DFT results

1. orthorhombic AsFO [#62]: RPA@r2SCAN (remark: doubtful: it includes the strain energy of another functional's geometry) total energy with respect to the P21 structure 66.27 meV atom⁻¹